Formula & System & Functional & Binding energy Eb of the ruthenium 3d5/2 level with respect to the Fermi energy after calibration to one experimental line [eV] & ΔBE(Ru 3d5/2) vs. the substrate peak [eV] \\
\hline
clean (0001) surface of ruthenium & surface Ru atom (bonded to 9 Ru, and to C of the adsorbate; level with the adsorbate-free surface's top heavy atom; one of 2 alike) beside intact adsorbed C2H2, coverage 0.99 per nm² & PBEsol ΔSCF on r2SCAN+rVV10 geometries & 279.76 & -0.23 \\